{"formula": "La2CoPtGe4", "sg": "Amm2", "case": "(110) surface, 6.1 Å film", "xc": "DFT (PBEsol)", "surface energy per unit area [J/m^2]": 1.27}
{"formula": "Rb₂PdP₂(100) surface", "sg": "Cmcm", "case": "film thickness 13.0 Å", "xc": "MS0", "remark": "doubtful: it includes the strain energy of another functional's geometry", "surface energy per unit area [J/m^2]": 0.35}
{"formula": "ScZr₈(001) surface", "sg": "I4/mmm", "case": "film thickness 4.4 Å", "xc": "DFT (PBEsol)", "surface energy per unit area [J/m^2]": 1.40}
{"formula": "ReSeTe(110) surface", "sg": "F-43m", "case": "film thickness 9.0 Å", "xc": "PET-MAD-S 1.6 (machine-learned potential)", "surface energy per unit area [J/m^2]": 1.06}
{"formula": "LaNi2In", "sg": "R-3m", "case": "(10-10) surface, 7.7 Å film", "xc": "r2SCAN meta-GGA", "surface energy per unit area [J/m^2]": 1.02}
{"formula": "Sc5S6", "sg": "C2/m", "case": "(010) surface, 5.4 Å film", "xc": "HSE06 hybrid DFT", "remark": "doubtful: it includes the strain energy of another functional's geometry", "surface energy per unit area [J/m^2]": 1.55}
{"formula": "CoNi(11-20) surface", "sg": "P-6m2", "case": "film thickness 4.9 Å", "xc": "EAM (force field)", "surface energy per unit area [J/m^2]": 2.15}
{"formula": "HfNb₂MoC₄(010) surface", "sg": "C2/m", "case": "film thickness 7.9 Å", "xc": "DFT (PBEsol)", "surface energy per unit area [J/m^2]": 3.28}
{"formula": "CsK2Br3", "sg": "Immm", "case": "(010) surface, 10.3 Å film", "xc": "DFT (PBEsol)", "surface energy per unit area [J/m^2]": 0.09}
{"formula": "SrPdMnGe₂(100) surface", "sg": "I-4m2", "case": "film thickness 6.4 Å", "xc": "HISS", "remark": "doubtful: it includes the strain energy of another functional's geometry", "surface energy per unit area [J/m^2]": 1.11}
{"formula": "CaLaAsSe(11-20) surface", "sg": "R3m", "case": "film thickness 12.8 Å", "xc": "DFT (PBEsol)", "surface energy per unit area [J/m^2]": 1.02}
{"formula": "Sc4FeCo3", "sg": "I4/mmm", "case": "(100) surface, 4.3 Å film", "xc": "HSE06 hybrid DFT", "remark": "doubtful: it includes the strain energy of another functional's geometry", "surface energy per unit area [J/m^2]": 1.09}
{"formula": "Sc4RhAu2Ag", "sg": "R-3m", "case": "(10-10) surface, 4.1 Å film", "xc": "SevenNet-l3i5 (machine-learned potential)", "surface energy per unit area [J/m^2]": 0.99}
{"formula": "CaMg₂Cu₄(100) surface", "sg": "I4/mmm", "case": "film thickness 16.4 Å", "xc": "SG4", "remark": "doubtful: it includes the strain energy of another functional's geometry", "surface energy per unit area [J/m^2]": 1.29}
{"formula": "TiRu₄Ge₃(100) surface", "sg": "I4/mmm", "case": "film thickness 4.2 Å", "xc": "MACE-MPA-0 (machine-learned potential)", "surface energy per unit area [J/m^2]": 1.55}
{"formula": "Zn2SiO4", "sg": "I-42m", "case": "(101) surface, 4.0 Å film", "xc": "SCAN", "remark": "doubtful: it includes the strain energy of another functional's geometry", "surface energy per unit area [J/m^2]": 0.83}
{"formula": "SrIrRh₂Ga₄(10-10) surface", "sg": "R-3m", "case": "film thickness 6.1 Å", "xc": "HSE06 hybrid DFT", "remark": "doubtful: it includes the strain energy of another functional's geometry", "surface energy per unit area [J/m^2]": 1.47}
{"formula": "Cd₃Zn₂S₃Se₂(100) surface", "sg": "Imm2", "case": "film thickness 4.0 Å", "xc": "DFT (PBEsol)", "surface energy per unit area [J/m^2]": 0.34}
{"formula": "RuRh₄Al₅(101) surface", "sg": "P4/mmm", "case": "film thickness 5.8 Å", "xc": "PET-OMAD-S (machine-learned potential)", "surface energy per unit area [J/m^2]": 2.73}
{"formula": "AlSb(100) surface", "sg": "P4₂/mnm", "case": "film thickness 18.7 Å", "xc": "HISS+SOC", "remark": "doubtful: it includes the strain energy of another functional's geometry", "surface energy per unit area [J/m^2]": 0.58}
{"formula": "PdGa3", "sg": "Cmcm", "case": "(100) surface, 5.1 Å film", "xc": "DFT (PBEsol)", "surface energy per unit area [J/m^2]": 0.98}
{"formula": "ZnP₂(100) surface", "sg": "Pna2₁", "case": "film thickness 18.4 Å", "xc": "HSE06 hybrid DFT", "surface energy per unit area [J/m^2]": 0.53}
{"formula": "SrCuS₂(001) surface", "sg": "Cmcm", "case": "film thickness 6.8 Å", "xc": "DFT (PBEsol)", "surface energy per unit area [J/m^2]": 0.75}
{"formula": "Ba2Au", "sg": "Fd-3m", "case": "(110) surface, 11.6 Å film", "xc": "r2SCAN meta-GGA", "surface energy per unit area [J/m^2]": 0.44}
{"formula": "Sc5Co2In4", "sg": "Pbam", "case": "(100) surface, 11.2 Å film", "xc": "HSE06 hybrid DFT", "remark": "doubtful: it includes the strain energy of another functional's geometry", "surface energy per unit area [J/m^2]": 1.35}
{"formula": "Ti₄O₅(001) surface", "sg": "I4/m", "case": "film thickness 6.2 Å", "xc": "DFT (PBEsol)", "surface energy per unit area [J/m^2]": 1.18}
{"formula": "Pd₄Au₃(001) surface", "sg": "Immm", "case": "film thickness 9.9 Å", "xc": "BEEF-vdW", "remark": "doubtful: it includes the strain energy of another functional's geometry", "surface energy per unit area [J/m^2]": 1.41}
{"formula": "Ta₂VRu₅(100) surface", "sg": "Pbam", "case": "film thickness 5.3 Å", "xc": "DFT (PBEsol)", "surface energy per unit area [J/m^2]": 3.19}
{"formula": "Ca₂RhF₈(001) surface", "sg": "C2/m", "case": "film thickness 4.2 Å", "xc": "DFT (PBEsol)", "surface energy per unit area [J/m^2]": 0.29}
{"formula": "BaMg2Ag2Ga2", "sg": "R-3m", "case": "(10-11) surface, 3.9 Å film", "xc": "r²SCAN+SOC", "remark": "doubtful: it includes the strain energy of another functional's geometry", "surface energy per unit area [J/m^2]": 0.87}
{"formula": "Fe₃Al(10-11) surface", "sg": "P6₃/mmc", "case": "film thickness 9.0 Å", "xc": "PET-OMat-S (machine-learned potential)", "surface energy per unit area [J/m^2]": 2.28}
{"formula": "Y₃Ag₂In(101) surface", "sg": "P4/mmm", "case": "film thickness 6.8 Å", "xc": "DFT-LDA", "remark": "doubtful: it includes the strain energy of another functional's geometry", "surface energy per unit area [J/m^2]": 1.39}